{"formula": "gaseous AlCl2(dmae)", "case": "name: dichloro(2-dimethylaminoethoxo)aluminium", "xc": "binary-encounter-Bethe (BEB) theory on Hartree-Fock orbitals with an ωB97M-V threshold", "remark": "not checked against measurements", "peak total electron-impact ionisation cross-section [Å²]": 21.4, "incident electron energy at maximum ionization cross section [eV]": 78}